First-principles data

Formula & System & Functional & ΔZPE of the barrier [eV] & ZPE correction to the reaction energy with products fully separated [eV] \\
\hline
Si(111), with one H on each top Si atom & etch step (*Si)SiCl3 → *SiCl + SiCl2(g) (SiCl2 leaving; once the site has reacted with 2 HCl), 1.15 nm² cell & r²SCAN+rVV10 & -0.04 & -0.06 \\